Q: What does r²SCAN+rVV10//rev-vdW-DF2 give for the reaction Ta((CH3)3CN)(N(CH3)2)2(NH3)* → Ta((CH3)3CN)(N(CH3)2)(NH3)* + N(CH3)2* on N-terminated ε-TaN(10-11) (remark: this method puts whole depositions too far uphill)?
A: The reaction energy at infinite separation of the adsorbed species is -1.01 eV.

Task: estimate the optB88-vdW//rev-vdW-DF2 result for the reaction Ir(Cp)* → Ir* + (Cp)* on Ir(111) precovered with 5.8 O per nm² (simulation cell of 1.03 nm² in the surface plane) (remark: this method puts whole depositions too far uphill).
Answer: reaction energy at infinite separation of the adsorbed species 0.37 eV

Task: estimate the ωB97M-V//r²SCAN+rVV10 result for the reaction O-Hf(NEtMe)3* → O-HfH(NEtMe)2* + MeN=CHMe (β-hydride elimination; following O-H* + Hf(NEtMe)4 → O-Hf(NEtMe)3* + HNEtMe; the grafted Hf is bonded to one O and one OH of the surface) on α-cristobalite SiO2(101) with 4.9 single silanols per nm² (1.63 nm² cell) (remark: not checked against measurements).
Answer: reaction energy including product desorption 2.24 eV, ΔEr at the best site identified, products at infinite separation 2.12 eV, ΔE_rxn (adsorbed products, before desorption) 1.26 eV and energy cost of desorbing the gaseous product from the surface 0.98 eV

Q: What does RPBE//rev-vdW-DF2 give for the reaction Ru(CH2CHCH2)(CH2CCH2)(cod)* → Ru(CH2CHCH2)(cod)* + CH2CCH2* on Ru(0001) (cod: 1,5-cyclooctadiene) (remark: this method puts whole depositions too far uphill; a bond is so stretched that an adsorbate may be little more than its pieces)?
A: The reaction energy at infinite separation of the adsorbed species is -0.69 eV.